Computed values

We ran DFT (LDA) on a (11-20) film of In2SbBi (about 7 Å thick ({110} on the underlying cubic axes), with P for the outermost Bi) and found that its electron affinity (EA) is 4.67 eV.